DFT-HSE06 predicts that the lithium–hydrogen complex (Li_Al–H_i) in 2H-AlN (charge +1, spin 1, about Cs symmetry, nucleus: Al with 4 N at 1.86 to 1.94 Å and 1 Li at 2.54 Å, 1.94 Å from the atom with the most spin, mean of 2 alike) (remark: the ground state is unsure; the isotropic part lacks core polarization) has a smallest-magnitude principal value of the ²⁷Al hyperfine tensor of -10.0 MHz, an intermediate-magnitude principal value of the ²⁷Al hyperfine tensor of -12.8 MHz and a largest-magnitude principal component of A(²⁷Al) of -13.1 MHz.
DFT-HSE06 predicts that an interstitial tungsten atom (W_i) in alpha-Al2O3 (charge +2, spin 1, about S6 symmetry, nucleus: Al with 6 O at 1.82 to 2.00 Å, 3.71 Å from the atom with the most spin, mean of 6 alike) (remark: the isotropic part lacks core polarization) has a smallest-magnitude principal value of the ²⁷Al hyperfine tensor of 3.79 MHz, an intermediate-magnitude principal value of the ²⁷Al hyperfine tensor of 3.82 MHz and a largest-magnitude principal component of A(²⁷Al) of 5.58 MHz.